Q: What does RPBE give for CoPd2Ni intermetallic (space group P4/mmm) (under biaxial strain of +3% in the (110) plane)?
A: The density of states within about 0.2 eV of the Fermi level is 1.682 states/eV per atom, the spin polarisation near the Fermi level is -82.52 % and the largest spin moment on one atom is 2.069 μB.